Calculated properties

| Compound | System | Theory | Remark | Log10 of the reaction probability per collision from the gas (300 °C, if the layer doesn't block it) |
|---|---|---|---|---|
| dissociation of adsorbed NH3 into adsorbed NH2 and H on CO-precovered Mo(321) (9.0 CO per nm²) | in-plane cell area 1.11 nm² | harmonic transition-state theory on r²SCAN+rVV10//rev-vdW-DF2 | the same calculation in rev-vdW-DF2 missed its lab check on clean surfaces' barriers; the layer has a lower arrangement that the search missed; the search may have missed a lower arrangement of the layer; any barrier to entering the layer is left out | -0.9 |
| Si3H8* → SiH3SiHSiH3* + H* step on a CoSi(100) slab with Co/Si termination and 3.2 Me-amd per nm² already adsorbed | 1.56 nm² cell, Me-amd: N,N'-dimethylacetamidinate | harmonic transition-state theory on optB88-vdW//rev-vdW-DF2 | the same calculation in rev-vdW-DF2 missed its lab check on clean surfaces' barriers; the layer has a lower arrangement that the search missed; the barrier may be far too high, as the path may not begin at the reactant's lowest pose | -13.6 |
| HCOOH* dissociation into HCO* and OH* on Rh(211) with 2.8 preadsorbed CH2CHCH2 per nm² | in-plane cell area 1.07 nm² | harmonic transition-state theory on rev-vdW-DF2 | this method missed its lab check on clean surfaces' barriers; the layer rearranges into a higher form than its reference, and a lower one may exist; any barrier to entering the layer is left out | -3.9 |
| the reaction Ru(CH2CHCHCH2)(PhEt)* → Ru(CH2CHCHCH)(PhEt)* + H* on Ru(0001) precovered with 7.5 O per nm² | 1.59 nm² cell, PhEt: ethylbenzene | harmonic transition-state theory on rev-vdW-DF2 | this method missed its lab check on clean surfaces' barriers; the barrier may be far too high, as the path may not begin at the reactant's lowest pose; may be too fast, as any rise to the separated fragments isn't counted | 0.0 |